Calculated properties

AgP2VS6, Mg substituting for P in a sheet, 1 in 4 / r2SCAN (remark: not the ground state; doubtful) / electron affinity: 5.8 eV
CsVI3 (P63/mmc), (10-10) surface, 13.8 Å film / HSE06 (remark: not the ground state) / electron affinity: 1.7 eV
Zn₂MgN₂(101̄1) (P3̄m1), 7.7 Å thick layer / optPBE-vdW / electron affinity: 3.8 eV
Zn₂CaSrSi₂(112̄0) (P3̄m1), 10.5 Å thick layer / PBEsol / electron affinity: 3.1 eV
Pb4Cd2Se5Te (P-3m1), (10-10) surface, 11.0 Å film / HSE06 / electron affinity: 4.2 eV
PdSe₆I₂ (P1̄), 2D form, 3L / HSE03 / electron affinity: 4.5 eV
YHSe₂ (P2₁/m), 2D form, 1-layer / rVV10 / electron affinity: 4.3 eV
ZnMgS₂(110) (I4̄2d), 7.8 Å thick layer / HSE06 / electron affinity: 3.0 eV
α-calcium fluoride(311), 8.2 Å thick layer / HSEsol / electron affinity: 1.1 eV
Pb₆MgS₇(100) (C2/m), 12.9 Å thick layer / PBEsol / electron affinity: 3.4 eV
IrCuS₂(100) (P2/m), 17.7 Å thick layer / vdW-DF2 / electron affinity: 3.5 eV
GaInAsSb(010) (Cm), 4.3 Å thick layer / sX-LDA / electron affinity: 3.9 eV
BaSiSe₃(001) (C2/m), 5.3 Å thick layer / HSE06 / electron affinity: 2.3 eV
MgBeZn2O4 (I-42m), (100) surface, 4.4 Å film / HSE06 / electron affinity: 4.8 eV
CsIF(101) (I4/mmm), 8.5 Å thick layer / EV93 / electron affinity: 2.0 eV
Zn₂MgO₃(110) (C222₁), 12.9 Å thick layer / HISS / electron affinity: 3.8 eV